crystal  symmetry  system  functional  remark  result
low-density a-InGaZnO4 (ρ = 4.75 g/cm³)  -  O atom (neighbours In at 2.08 Å (which has 4 O), In at 2.10 Å (5 O), In at 2.23 Å (5 O), In at 2.56 Å (6 O)), defect-free, quenched sample 1, 1 eV broadening, energy scale calibrated to ZnO's measured peak  LAK with a full core hole on r2SCAN geometries  such values missed their lab check; a learned potential made the glass  oxygen K-edge XAS onset (0.25 Mb cross-section threshold) 531.35 eV; centre of gravity of the oxygen K-edge X-ray absorption spectrum over 528–548 eV 538.28 eV; energy position of peak 1 of 4 in the O K-edge X-ray absorption near-edge structure 532.6 eV; position of the 2nd of 4 oxygen K-edge absorption peaks 538.4 eV; hν at O K-edge XAS peak 3 of 4 541.0 eV; O K-edge XANES peak energy (peak 4 of 4) 546.0 eV
B1-phase Al0.67Sc0.33N with Gd occupying 12.5% of cation sites  -  stress-free, one quasi-random Al26Sc16Gd6N48 cell  r2SCAN+rVV10  this method missed its lab check  total energy relative to the wurtzite structure 166.1 meV per formula unit
wurtzite GaN  P63mc  Fe on Ga's site, charge 0, spin 5/2, about C3v symmetry, nucleus: Fe with 4 N at 1.96 to 1.97 Å, part of the defect and with the most spin  r2SCAN on HSE06 geometries  transition-metal guests' couplings missed their lab check; the orbital term is left out, and may be large  isotropic hyperfine constant a of iron-57 -10.9 MHz; axial component T of the ⁵⁷Fe hyperfine tensor (A∥ = a_iso + 2T) 0.05 MHz
hydroxylated tetragonal SrTiO3(001), SrO-ended, with 3.3 OH that bridge two Sr and 3.3 lattice OH per nm²  -  etch step *Sr + *OH + HF(g) + NH3(g) → *Sr-F + H2O(g) + NH3(g) (HF turning OH into H2O, with NH3 as the proton's relay, with its F going to Sr), 1.21 nm² cell  r2SCAN+rVV10  not checked against measurements; a barrierless path may exist; a higher saddle may lie on the way; the saddle covers only a later part of the step; the saddle covers only part of the step; the saddle may be that of another motion; the surface is metastable, as it has a lower form  Ea,rev (from the adsorbed products) 0.50 eV
Si on the Sc sublattice at the Σ5 (210)[001] symmetric tilt GB of Cu3Au-type Al3Sc  -  substituting on the most open Sc site, one solute atom per 1.12 nm²  r2SCAN meta-GGA  not checked against measurements; the solute relaxes over 1 Å off that site  bulk-to-segregation-site energy difference for the solute, substitutional in bulk Al3Sc as reference (negative = exothermic segregation) -1.04 eV
C dangling bond (three Si back bonds) near the interface of SiO2 with the polar faces of 4H-SiC  -  0.8 Å into the 4H-SiC from interface 2, the C face, (000-1), of 4H-SiC against SiO2, total charge +1, reaction: C-H → bare C + H in a nearby bond  HSE06 + transition-state theory with a kT/h prefactor  one path at one site in one model; the bonds that change differ from those named; this method missed its lab check  log10(k_rev/s⁻¹) with zero-point energy correction at 125 °C 1.6; log10(k_rev/s⁻¹) with zero-point energy correction at 400 °C 6.4
Pd8Al21  I41/a  -  rev-vdW-DF2  counts from a falsely ferromagnetic state of an element  enthalpy of formation at 298 K (harmonic approximation) -0.553 eV atom⁻¹
amorphous 3:1:2 indium-gallium-zinc oxide  -  O atom (bonded to 1 In and 2 Zn; 3.43 Å from the defect) at an O vacancy (charge 0; the missing O was bonded to 1 In, 1 Ga and 2 Zn; nearest metals In at 1.4 Å, Zn at 1.8 Å, Zn at 2.6 Å, Ga at 3.0 Å and Ga at 3.6 Å)  r2SCAN meta-GGA  such values missed their lab check; a learned potential made the glass  ¹⁷O quadrupole coupling constant (C_Q) 3.24 MHz; quadrupolar asymmetry 0.28
HfZrO4  Cmmm  Ga(Zr)  r2SCAN meta-GGA  -  unpaired electron number in the q = +2 state 1; unpaired electron number in the q = 0 state 1; unpaired electron number in the q = -1 state 0.0; on-site magnetic moment of Ga in the +2 charge state, integrated over the PAW sphere -0.01 Bohr magnetons
the gas-phase reaction In(OMe)3 → InH(OMe)2 + HCHO  -  -  transition-state theory on ωB97M(2)//PBE0-D3(BJ)  not checked against measurements  log10 of the high-pressure-limit rate constant in s⁻¹ at 200 °C -2.8; log10 of the high-pressure-limit rate constant in s⁻¹ at 300 °C 0.0; log10 of the high-pressure-limit rate constant in s⁻¹ at 400 °C 2.0
ZrO2:Ge (Pca2₁, Ge on 9.38% of cation sites)  -  stress-free, one quasi-random Zr29Ge3O64 cell  r2SCAN meta-GGA  the polar phase is strongly distorted  one third of the trace of the static dielectric tensor at fixed strain 33.6; εaa(0) at fixed strain, a being the long axis 20.5; ε22^S (static) 35.9; ε33^S (static, polar axis c) 44.3
Cl substituting for Si at the coincidence interface of Si-terminated CoSi2(111) with two sheets of graphene  -  substituting on the most open Si site, one solute atom per 1.10 nm², matched at 3:7 surface cells, rotated by 10.9°, graphene strained by 0.1% and 0.1%  r2SCAN+rVV10  not checked against measurements; an idealized interface, with no sites tried inside the graphene  bulk-to-segregation-site energy difference for the solute, substitutional in bulk CoSi2 as reference (negative = exothermic segregation) -3.40 eV
dissociation of adsorbed SiHF2 into SiHF* and F* on Si-terminated C54 TiSi2(111)  -  -  harmonic transition-state theory on RPBE//rev-vdW-DF2  -  log10 of the forward rate constant in s⁻¹ at 200 °C 8.9; log10 of the forward rate constant in s⁻¹ at 300 °C 9.5; log10 of the forward rate constant in s⁻¹ at 400 °C 10.0; log10 of the reverse rate coefficient in s⁻¹ per surface site at 300 °C, for unit coverages of the reacting species 10.1
monoclinic HfO2  -  Ta(i), charge +2, spin 1/2, about C1 symmetry, nucleus: Ta with 7 O at 2.07 to 2.39 Å and 2 Hf at 2.54 to 2.76 Å, part of the defect and with the most spin  DD-PBE0 on HSE06 geometries  transition-metal guests' couplings missed their lab check; the orbital term is left out, and may be large; the isotropic part lacks core polarization  axial component b of the ¹⁸¹Ta hyperfine tensor (A∥ = A_iso + 2b) 66.0 MHz
Cp adsorbed on Ru(0001)  -  -  rev-vdW-DF2  -  smallest bond length between C of the adsorbate and Ru of the surface 2.16 Å; longest carbon-carbon bond length in the adsorbate 1.48 Å
reaction Rh(acac)(cod)* → Rh(cod)* + acac* on Rh(211)  -  acac: acetylacetonate, cod: 1,5-cyclooctadiene  harmonic transition-state theory on optB88-vdW//rev-vdW-DF2  the same calculation in rev-vdW-DF2 missed its lab check on barriers; DFT didn't follow the whole path  log10 of the forward rate constant in s⁻¹ at 200 °C 10.3; log10 of the forward rate constant in s⁻¹ at 300 °C 10.8; log10 of the forward rate constant in s⁻¹ at 400 °C 11.2; log10 of the reverse rate coefficient in s⁻¹ per surface site at 300 °C, for unit coverages of the reacting species -1.8; log10 of the reaction probability per incident gas molecule at 300 °C 0.0
HCOO adsorbate on Co(0001)  -  -  rev-vdW-DF2  this method missed its lab check  ΔE_form with H2O, CH4 and H2 gases as the energy reference 1.01 eV
a (111) superlattice of perovskite SrTiO3 and SrHfO3  -  1 and 3 cation planes in turn, stress-free, space group P21/c  r2SCAN+rVV10  not checked against measurements  Ti-site ECoN 6; maximum Ti displacement from the ideal position 0.00 Å; average Hf–ligand bond length 2.070 Å; d_min of Hf bonds 2.055 Å; Hf-site ECoN 6; maximum Hf displacement from the ideal position 0.03 Å
H2S on fluorinated r-TiO2(110) with terminal and bridging F densities of 5.2 and 5.2 nm⁻²  -  coverage 0.87 per nm², intact  r2SCAN+rVV10  the gap nearly closes, so it's sensitive to the cell and method; the surface is metastable, as it has a lower form  E_def,surf 0.01 eV; adsorbate deformation energy 0.00 eV; interaction energy of adsorbate and substrate frozen in their adsorbed geometries -0.24 eV; nonlocal dispersion contribution to the adsorption energy -0.11 eV; change in zero-point energy upon adsorption 0.03 eV; largest harmonic wavenumber of the adsorbed species 2708 cm^-1
amorphous SiO2 with 4.1 OH per 100 Å² of surface  -  methoxo(methyl)bis(methylcyclopentadienyl)hafnium adsorbed on a full inhibitor layer of bis(dimethylamino)dimethylsilane (bound by SiMe2(NMe2)2 + H* → SiC4H12N* + C2H7N; 2.1 per nm²), 1.45 nm² cell  transition-state theory on optB88-vdW//r2SCAN+rVV10  not checked against measurements; one patch of a glass that a learned potential made; the slab has a lower form; with estimated vibrations  Arrhenius activation energy for molecular desorption (250 °C) 1.17 eV; log10(k_des/s⁻¹) for molecular desorption at 150 °C 4.8; log10(k_des/s⁻¹) for molecular desorption at 250 °C 7.5; log10(k_des/s⁻¹) for molecular desorption at 350 °C 9.3
gas-phase reaction InMe2(dmp) + H2O → InMe(OH)(dmp) + CH4  -  dmp: 3-dimethylaminopropyl  CCSD(T)//PBE0-D3(BJ)  not checked against measurements  enthalpy change of the reaction at 298 K -72.5 kJ mol⁻¹
amorphous 1:3:6 indium-gallium-zinc oxide  -  Zn atom (neighbours O at 1.93, 1.98 and 2.03 Å; H at 1.73 Å; nearest metal Zn at 3.04 Å; 1.73 Å from the defect) at an O vacancy holding one H (charge 0; as H on metal; the missing O was bonded to 1 Ga and 3 Zn; nearest metals Ga at 1.8 Å, Zn at 1.9 Å, Zn at 2.4 Å, Zn at 2.7 Å and Ga at 2.9 Å)  LAK on r2SCAN geometries  a learned potential made the glass; it may ionize in a larger cell; this form is never the stable one in HSE06  integrated s spin density within the atom's PAW sphere 0.019 electrons; p-electron spin moment of the atom within its PAW sphere 0.019 electrons; d-projected spin population within the atomic PAW sphere 0.004 electrons
sinoite (Si2ON2)  -  Ru(i)  DD-RSH-CAM  -  distance between Ru and its nearest neighbor O in the +3 charge state 2.01 Å; distance between Ru and its nearest neighbor N in the +2 charge state 2.15 Å; distance between Ru and its nearest neighbor N in the +1 charge state 2.18 Å; distance between Ru and its nearest neighbor O in the 0 charge state 2.10 Å; distance between Ru and its nearest neighbor N in the -1 charge state 2.19 Å; distance between Ru and its nearest neighbor N in the -2 charge state 2.13 Å
hydroxylated wurtzite ZnO(10-10), with 3.0 terminal OH, 3.0 bridging OH and 3.0 H2O per nm²  -  reaction O-H* + SiMe3(NMe2) → O-SiMe3* + HNMe2 (first ligand exchange), 1.34 nm² cell  ωB97M-V//r2SCAN+rVV10  not checked against measurements  adsorption energy before reaction (negative if bound) -0.72 eV; energy change on going from the separated reactants to the separated products -0.49 eV; E_rxn at the most stable site found (separated products vs. separated reactants) -0.90 eV; product-complex energy relative to the separated reactants (products adsorbed, not yet desorbed) -0.94 eV; desorption energy of the gaseous product 0.45 eV
an extra Mo atom in amorphous Zr2Al2O7  -  charge +4, Fermi level at mid-gap, mean over cells' lowest sites  HSE06 on r2SCAN geometries  not checked against measurements; a learned potential made the glass  solution energy with a gas-phase Mo atom as reference -5.07 eV
a 4-layer stack of BN in Ab Bc Ab Bc stacking  -  sites lettered from the bottom, anions in capitals  HSE06 on r2SCAN+rVV10 geometries  not checked against measurements  valence band edge Ev(K) relative to the vacuum above the top surface -6.513 eV; contribution of layer 1 from the bottom to the valence band maximum 97 %; contribution of layer 2 from the bottom to the valence band maximum 0.00 %; contribution of layer 3 from the bottom to the valence band maximum 3 %; contribution of layer 4 from the bottom to the valence band maximum 0.00 %; conduction band minimum at M relative to the top vacuum level -0.835 eV
amorphous 2:1:3 indium-gallium-zinc oxide  -  Zn atom (neighbours O at 1.92, 1.98, 2.01 and 2.04 Å; H at 1.70 Å; nearest metal Ga at 3.03 Å; 1.7 Å from the defect) at interstitial H (charge 0; as H on metal; nearest metals Zn at 1.7 Å, In at 2.0 Å, Zn at 2.8 Å, Zn at 2.9 Å and Zn at 3.0 Å)  LAK on r2SCAN geometries  a learned potential made the glass; the structure isn't a minimum in HSE06; the isotropic part lacks core polarization; this form is never the stable one in HSE06  isotropic ⁶⁷Zn hyperfine coupling constant -58.8 MHz; principal value of A(⁶⁷Zn) with the smallest magnitude -39.6 MHz; ⁶⁷Zn HFC tensor principal value of intermediate magnitude -61.4 MHz; largest-magnitude principal value of the ⁶⁷Zn hyperfine tensor -75.3 MHz
gas-phase reaction cyclo[CH2CH2CH2CH2CHCH] → chd + H2  -  chd: 1,3-cyclohexadiene  ωB97M-V//PBE0-D3(BJ)  this method missed its lab check on main-group barriers  transition-state enthalpy relative to reactants at 298 K, one step 259.9 kJ mol⁻¹
gas-phase SnCl4 + Zn(C2H5)2 ligand-exchange product complex before dissociation into Sn(C2H5)Cl3 and Zn(C2H5)Cl  -  singlet  PBE0-D3(BJ)//ωB97X-D3(BJ)  not checked against measurements  relative enthalpy at 298 K (vs. separated reactants) -144.2 kJ mol⁻¹
4H-SiC  P63mc  F(i)–As(Si) complex, in its lowest form at each charge  r2SCAN meta-GGA  the pair may not be bound; not checked against measurements  lowest principal value of the force dipole tensor at defect charge q = +2, Fermi level at the top of the valence band (positive when it dilates the crystal) 11.9 eV; middle of the three eigenvalues of the elastic dipole P, charge state q = +2, Fermi level pinned at the VBM, P > 0 for expansion 12.3 eV; P1 in the +2 charge state for EF = Ev (elastic dipole principal values ordered P1 ≥ P2 ≥ P3, positive for dilatation of the crystal) 28.6 eV
amorphous In-Ga-Zn oxide (In:Ga:Zn = 1:1:2)  -  O atom (bonded to 2 In and 2 Zn at 1.96 to 2.30 Å), defect-free, quenched sample 1  r2SCAN with semicore states  such values missed their lab check; a learned potential made the glass  ¹⁷O quadrupole coupling constant (C_Q) -1.89 MHz
HCN adsorbed on Si-terminated tetragonal MoSi2(112)  -  -  optB88-vdW//rev-vdW-DF2  the same calculation in rev-vdW-DF2 missed its lab check; the surface itself rearranges  adsorption energy (negative values indicate binding) -1.60 eV; ΔE_form with CH4, NH3 and H2 gases as the energy reference 1.49 eV